First-principles data

Formula & Space group & Method & Remark & Heat of formation [eV/atom] \\
\hline
Ir$_{2}$V$_{3}$Zr$_{3}$ & Pmm2, No. 25 & r2SCAN+SOC & doubtful: it includes the strain energy of another functional's geometry & -0.4 \\
HfZr$_{3}$Ti$_{3}$Ga & P3m1 & r2SCAN & - & -0.1 \\
MgO$_{10}$ & P4/mmm, No. 123 & LDA & - & -0.4 \\
BIn$_{4}$P$_{4}$Sb & Imm2, No. 44 & GAM & - & 0.2 \\
Y2CoMoO6 & R-3 & r2SCAN-L & not the ground state; doubtful: it includes the strain energy of another functional's geometry & -2.6 \\
SSe$_{5}$Sn$_{5}$ & Cm, No. 8 & HSE06 & doubtful: it includes the strain energy of another functional's geometry & -0.4 \\
Ni$_{5}$S$_{2}$Ti & I4/mmm, No. 139 & rev-vdW-DF2 & - & -0.5 \\
GaPdZr$_{6}$ & Pm$\bar{3}$, No. 200 & LAK & doubtful: it includes the strain energy of another functional's geometry & -0.2 \\
KMn2S2 & I4/mmm & MS-PBEl & doubtful: it includes the strain energy of another functional's geometry & -0.6 \\
CoNb$_{6}$Pt & Pm$\bar{3}$, No. 200 & SCAN & doubtful: it includes the strain energy of another functional's geometry & -0.3 \\
Au$_{2}$Sn & Fm$\bar{3}$m, No. 225 & HSE06 & - & 0.0 \\
Ge$_{4}$Hf$_{3}$Pt$_{4}$ & Immm, No. 71 & r2SCAN & - & -0.8 \\